Calculated properties

Sn on Ga's site with added H near the interface of amorphous Al2O3 on β-Ga2O3(-201) (2.3 Å from interface 1 on the β-Ga₂O₃ side) was studied in DFT (r2SCAN) (remark: one site in one model; its depth differs with its charge; this method missed its lab check), where its r(O-H) at charge +2 equals 1.031 angstrom, its harmonic O-H stretch wavenumber, charge state +2 equals 2484 cm-1, its anharmonic O–H stretching frequency, charge state +2 equals 1849 cm-1, its harmonic ν̃(O–D) for defect charge +2 equals 1809 cm-1 and its ν_anh(O-D), charge +2 equals 1473 cm-1.